DFT results

compound; system; functional; remark; energy change of reaction from isolated reactants to adsorbed products [eV]
TiN(111), with a full layer of O in the places of the next N, and H on one O in three; reaction O-H* + MoO2Br2 → O-MoOBr2(OH)*, 0.93 nm² cell; RPBE//r2SCAN+rVV10; not checked against measurements; -0.05